First-principles data

We ran PBEsol ΔSCF on r2SCAN geometries on a Liᵢ-N_O pair in monoclinic hafnium(IV) oxide (space group P2₁/c) (charge 0, on the O site with 4 Hf at 2.14 to 2.25 Å, atom: Hf with 6 O at 2.10 to 2.28 Å, 1 N at 2.14 Å and 1 Li at 2.40 Å, 2.1 Å from the defect) (remark: such values missed their lab check, which had only other elements; the frozen core may make Hf's shifts 10 to 20% too large) and found that its core-level Hf 4f binding-energy shift (relative to the perfect crystal) is -0.42 eV. We ran PBEsol ΔSCF on HSE06+D3(BJ) geometries on a Hf atom (bonded to 6 O at 1.95 to 2.69 Å; 2.5 Å from the defect's centre; 2.5 Å into the amorphous HfO2 from the interface) at an O vacancy (charge +2; 1.1 Å into the amorphous HfO2 from the interface) in a stack of amorphous HfO2 on monolayer MoS2 (remark: atoms' shifts narrowly missed their lab check; one small model of the interface; the defect has rebonded away from its first site; the frozen core made Hf's shifts 21% too large in test molecules) and found that its core-level Hf 4f binding-energy shift (relative to the same atom without the defect) is 0.83 eV, its initial-state part of the Hf 4f shift (relative to the same atom without the defect) is 0.87 eV and its final-state (screening) part of the Hf 4f shift (relative to the same atom without the defect) is -0.04 eV. When a Hf atom (bonded to 5 O at 1.94 to 2.18 Å; 2.2 Å from the defect's centre; 0.4 Å into the amorphous SiO2 from the SiO2/HfO2 interface nearest the channel's upper face) at an O vacancy (charge 0; 1.0 Å into the amorphous SiO2 from the SiO2/HfO2 interface nearest the channel's upper face) in a stack of HfO2/SiO2 on Si(110) is calculated with r2SCAN ΔSCF on HSE06 geometries (remark: atoms' shifts narrowly missed their lab check; one small model of the interface; a final state kept from drawing electrons into an empty level; the frozen core made Hf's shifts 21% too large in test molecules; includes this model's interface dipole), the core-level Hf 4f binding-energy shift (relative to the mean line inside the amorphous HfO2 without the defect) is 0.28 eV. When a Hf atom (bonded to 6 O at 2.01 to 2.72 Å and 1 F at 2.11 Å; bonded to the added F; 0.8 Å into the orthorhombic Hf0.5Zr0.5O2 from the interface) at an O vacancy with added F (charge -1; 0.7 Å into the orthorhombic Hf0.5Zr0.5O2 from the interface) in a stack of layer of (100)-oriented o-Hf₀.₅Zr₀.₅O₂ with an amorphous SiO₂ underlayer is calculated with r2SCAN ΔSCF on HSE06 geometries (remark: atoms' shifts narrowly missed their lab check; one small model of the interface; the alloy is an ordered stand-in; the frozen core made Hf's shifts 21% too large in test molecules), the core-level Hf 4f binding-energy shift (relative to the same atom without the defect) is -0.42 eV. When a Hf atom (bonded to 6 O at 2.06 to 2.23 Å; 1.9 Å from the defect's centre; 1.5 Å into the monoclinic HfO2 from the interface) at an O vacancy (charge +1; spin moment 1 μB; 0.7 Å into the monoclinic HfO2 from the interface) in a stack of m-HfO₂(001) on a-SiO₂ is calculated with HSE06 ΔSCF (remark: atoms' shifts narrowly missed their lab check; one small model of the interface; the mean of any spin-split line; includes a move of the unpaired electrons, which photoemission may not show; the frozen core made Hf's shifts 21% too large in test molecules), the core-level Hf 4f binding-energy shift (relative to the same atom without the defect) is 0.40 eV. We ran PBEsol ΔSCF on HSE06+D3(BJ) geometries on a Hf atom (bonded to 6 O at 1.97 to 2.29 Å; 3.3 Å from the defect's centre; 3.2 Å into the amorphous HfO2 from the interface) at an O vacancy with added F (charge +1; 0.5 Å into the amorphous HfO2 from the interface) in a stack of amorphous HfO₂ film on a monolayer of WSe₂ (remark: atoms' shifts narrowly missed their lab check; one small model of the interface; includes a wider rearrangement of the stack; atoms move off their sites; the frozen core made Hf's shifts 21% too large in test molecules) and found that its core-level Hf 4f binding-energy shift (relative to the mean line inside the amorphous HfO2 without the defect) is -0.19 eV, its initial-state part of the Hf 4f shift (relative to the mean line inside the amorphous HfO2 without the defect) is -0.25 eV and its final-state (screening) part of the Hf 4f shift (relative to the mean line inside the amorphous HfO2 without the defect) is 0.06 eV.